{"compound": "layered hexagonal phase of GaN containing strontium at 4.17% and germanium at 4.17% of the cation sites, constrained to stay flat", "system": "unstressed, disorder represented by a single Ga44Sr2Ge2N48 quasirandom cell", "method": "r2SCAN+rVV10", "V/N_cation [Å3]": 22.76, "c/a ratio": 1.409}
{"compound": "antipolar o-HfO2 (Pbca) with 6.25% Gd cation substitution compensated by 1.56% vacancies on the O sublattice", "system": "epitaxially strained to the (001) plane of the polar phase at +1% biaxial strain, in its own lowest-energy orientation, single Hf30Gd2O63 SQS", "method": "r2SCAN+rVV10", "V/N_cation [Å3]": 33.68, "σ∥ (mean in-plane stress, tensile positive) [GPa]": 3.1}
{"compound": "wurtzite ZnO with Be on 8.33% of the cation sites", "system": "(0001) film at +2% biaxial strain, one quasi-random Zn44Be4O48 cell, lowest unconstrained path found for polarization reversal in 48 formula units", "method": "r2SCAN+rVV10", "volume per cation site at the transition state [Å3]": 23.01, "c/a (TS)": 1.560, "calculated Eg (at the transition state) [eV]": 1.48}
{"compound": "AlN, layered hexagonal, buckling suppressed by constraint, Hf dopant on 6.25% and compensating V_cation on 2.08% of cation sites", "system": "film constrained in plane to the (0001) net of the wurtzite phase, equibiaxial strain 0%, alloy modeled by one Al44Hf3N48 SQS", "method": "r2SCAN+rVV10", "V/N_cation [Å3]": 19.13, "c/a ratio": 1.429, "σ∥ (mean in-plane stress, tensile positive) [GPa]": -28.8}
{"compound": "polar orthorhombic (Pca21) ZrO2 with Sn on 6.25% of the cation sites", "system": "(001) film at -2% biaxial strain, one quasi-random Zr30Sn2O64 cell, uniform polarization reversal with oxygen crossing the cation planes, through Pbcm", "method": "r2SCAN+rVV10", "volume per cation site at the transition state [Å3]": 32.55, "calculated Eg (at the transition state) [eV]": 4.40}
{"compound": "polar orthorhombic (Pca21) ZrO2 with Ge on 3.12% of the cation sites and Ce on 3.12% of the cation sites", "system": "stress-free, one quasi-random Zr30GeCeO64 cell, lowest unconstrained path found for polarization reversal in 32 formula units", "method": "r2SCAN+rVV10", "volume per cation site at the transition state [Å3]": 34.23, "calculated Eg (at the transition state) [eV]": 2.55}
{"compound": "polar o-HfO2 co-doped with cation-site Gd (6.25%) and anion-site F (3.12%)", "system": "fully relaxed, one Hf30Gd2O62F2 SQS, lowest unconstrained polarization switching pathway found for 32 f.u.", "method": "r2SCAN+rVV10", "remark": "4f levels left out", "volume per cation site at the transition state [Å3]": 33.41, "calculated Eg (at the transition state) [eV]": 4.86}
{"compound": "orthorhombic antipolar polymorph of ZrO2 with Pbca symmetry", "system": "εxx = εyy = -3% referred to the polar phase's (011) plane, this phase's own lowest-energy orientation", "method": "r2SCAN+rVV10", "V/N_cation [Å3]": 32.66, "σ∥ (mean in-plane stress, tensile positive) [GPa]": -12.0}